{"formula": "Al2O6PbSn", "sg": "P4/mmm, no. 123", "xc": "rSCAN", "mean density of states in a window of roughly ±0.2 eV centred on E_F [states/eV per atom]": 0.193}
{"formula": "AuCs5O2Se", "sg": "P4/mmm, no. 123", "case": "on the lattice of Cs5AuO2Te", "xc": "B1WC", "calculated bandgap [eV]": 2.36}
{"formula": "LaSc3As4Se4", "sg": "Pm", "case": "+2.25% biaxial strain in the (010) plane, other dimensions held", "xc": "HSE06", "calculated bandgap [eV]": 0.42}
{"formula": "Ti8Fe3Ag", "sg": "P4/mmm", "xc": "PET-OMat-S (machine-learned potential)", "B_0 [GPa]": 133}
{"formula": "CaOSe2Si", "sg": "P2_12_12_1, no. 19", "xc": "HSE06", "B_0 [GPa]": 28}
{"formula": "AlCu4InS6", "sg": "Cm, no. 8", "xc": "HLE17", "mean density of states in a window of roughly ±0.4 eV centred on E_F [states/eV per atom]": 0.568}
{"formula": "RhSn2", "sg": "Cmce, no. 64", "case": "+2% uniaxial strain along [100]", "xc": "PBEsol", "energy relative to the unstrained structure [meV per atom]": 3.569, "applied uniaxial stress (σ > 0 for tension) [GPa]": 2.870}
{"formula": "C4SiTa2Ti", "sg": "P3m1, no. 156", "xc": "vdW-DF-C09", "calculated bandgap [eV]": 0.00}